Computed values

Within r²SCAN, the (010) surface plane of Fe11Si (space group Cmmm) (11.8 Å thick) is found to have a density of states within about 0.2 eV of the Fermi level of 0.655 states/eV per atom, a spin polarisation near the Fermi level of -56.37 % and a largest spin moment on one atom of 2.997 μB.
Within GGA-PBEsol, Zr2Ni3Sn2 (space group R3m) is found to have a density of states within about 0.2 eV of the Fermi level of 0.492 states/eV per atom.
The (100) surface of VAu (space group P21/m) (10.9 Å film) was studied in HISS, where its density of states within about 0.2 eV of the Fermi level equals 0.379 states/eV per atom.
The (11-20) surface plane of BaRh2Zn (space group R3m) (6.6 Å thick) was studied in HSE, where its density of states within about 0.2 eV of the Fermi level equals 0.506 states/eV per atom.